Within r2SCAN + harmonic transition-state theory, an excess boron atom in a-TaN (averaged over the simulated samples, no tunneling contribution) (remark: not checked against measurements; the glass itself settled at a site, which makes this unsure; a most stable site has a host atom moved to another place, and a lower one may have been missed; for H in metallic glasses such barriers are mostly above the measured ones; a learned potential made the glass; may be off by several orders of magnitude) is found to have a log₁₀(D/m² s⁻¹) at 25 °C of -63.6, a log₁₀(D/m² s⁻¹) at 100 °C of -52.1 and a log₁₀(D/m² s⁻¹) at 400 °C of -31.8.
An O atom (neighbours Ga at 1.82 Å (which has 4 O), Ga at 1.86 Å (3 O), Zn at 1.95 Å (3 O); 2.93 Å from the defect) at an O vacancy (charge 0; the missing O was bonded to 3 Ga; nearest metals Ga at 1.4 Å, Ga at 1.6 Å, Ga at 2.6 Å, Ga at 3.3 Å and Ga at 3.3 Å) in a-Ga-Zn-O (cation ratio Ga:Zn = 5:1) was studied in HSE06 ΔSCF on r2SCAN geometries (remark: not checked against measurements; a learned potential made the glass; includes a lasting rearrangement of the glass), where its O 1s chemical shift in binding energy, referenced to the average of all O sites in the defect-free film equals -0.20 eV.
An In atom (bonded to 5 O at 2.02 to 2.47 Å) in amorphous In-Zn oxide (In:Zn = 2:1) (defect-free, quenched sample 5) was studied in DFT-r2SCAN (remark: such values missed their lab check, which had only other elements; a learned potential made the glass), where its nuclear quadrupole interaction constant C_Q(¹¹⁵In) equals -440 MHz and its asymmetry parameter of the nuclear quadrupole interaction equals 0.57.
Within ωB97X-D3(BJ), the gas-phase ligand-exchange reaction MoOCl3 + Zn(C2H5)2 → MoO(C2H5)Cl2 + Zn(C2H5)Cl is found to have an entropy of the doublet transition state relative to the separated reactants at 298 K and 1 bar of -193.9 J/(mol K) and a change in zero-point energy on going from the free reactants to the doublet transition state of 3.0 kJ mol⁻¹.
A Ga atom (bonded to 5 O at 1.84 to 2.22 Å) in a-In-Ga-O (cation ratio In:Ga = 1:2) (melt-quench model no. 5, without defects) was studied in DFT-r2SCAN (remark: such values missed their lab check; a learned potential made the glass), where its ⁷¹Ga quadrupole coupling constant (C_Q) equals -19.0 MHz and its asymmetry parameter of the nuclear quadrupole interaction equals 0.48.
Within PBEsol ΔSCF on r2SCAN+rVV10 geometries, a surface O atom (bonded to 2 Ga, and to Hf of the adsorbate; 0.1 Å below the adsorbate-free surface's top heavy atom; one of 2 alike) beside intact adsorbed HfCp(NMe2)3 on bare β-Ga2O3 (010) surface (coverage 0.73 × 10¹⁴ cm⁻²) (remark: its lab check passed, but had no case like this; the surface is metastable, as it has a lower form; partly dissociated, with a bond stretched by over 18%; a bond of the surface opens) is found to have an E_B(O 1s) (adsorbate-free surface E_vac = 0, calibrated to one experimental line) of 536.52 eV and an oxygen 1s core-electron binding energy shift (ΔCEBE) from the same level in the substrate of 0.10 eV.
Al-site Zn in the core of the 30° Al-core Shockley partial in cubic aluminum monophosphide (F-43m, cubic) (Burgers vector 1/6⟨112⟩, line along ⟨110⟩, glide plane (111), core structure: glide set, with its core atoms paired along the line, one defect per 15.5 Å of line) was studied in dielectric-dependent r2SCAN hybrid on r2SCAN geometries (remark: the same calculation in r2SCAN missed its lab check in Si; includes the potential of a charged line, which depends on the cell), where its dislocation binding energy (positive = attractive), E_F at 55% of the gap above the VBM, charge +1 at the core and -1 in the bulk equals 1.19 eV.
the antipolar Pbca polymorph of Hf0.5Zr0.5O2 containing 12.5% gadolinium in its cation sublattice and 6.25% fluorine in its anion sublattice (stress-free, Hf14Zr14Gd4O60F4 SQS supercell, one configuration) was studied in DFT (LDA) (remark: not checked against measurements), where its energy relative to the polar o-phase (Pca2_1) equals -11.3 meV per formula unit.